β-phase Si3N4(0001) with mixed surface termination, 6.0 NH2 plus 6.0 NH per nm², etch step (*N)2(*NH)Si(NH2) + HF(g) + HF(g) → (*N)(*NH)SiF(NH2) + *NH + HF(g) (HF breaking the Si-N back bond (to *N), with a second HF as the proton's relay), 1.50 nm² cell
functional: r2SCAN+rVV10
remark: not checked against measurements; a better way to the gas may need less
desorption energy of the gaseous product: 0.35 eV